Calculated properties

* amorphous In-Ga-O with In:Ga = 1:5, O atom (bonded to 3 Ga; 3.69 Å from the defect) at an O vacancy holding one H (charge -1; as H on metal; the missing O was bonded to 1 In and 2 Ga; nearest metals Ga at 1.7 Å, In at 1.9 Å, Ga at 2.1 Å, Ga at 3.1 Å and Ga at 3.6 Å): LAK on r2SCAN geometries (remark: such values missed their lab check; a learned potential made the glass; metals trap two of the electrons, and in HSE06 such forms are almost never as stable as charge +1) quadrupole coupling C_Q of ¹⁷O 4.59 MHz